Calculated properties

cubic gallium arsenide, (Hᵢ–Sn_{Ga}) defect complex, charge +1, spin 1/2, about C3v symmetry, nucleus: As with 4 Ga at 2.45 Å, 6.22 Å from the atom with the most spin, mean of 3 alike | DD-PBE0 on HSE06 geometries (remark: this charge is never the stable one; the isotropic part lacks core polarization) | isotropic ⁷⁵As hyperfine coupling a 17.7 MHz | axial ⁷⁵As hyperfine coupling b (A∥ = a + 2b) 7.42 MHz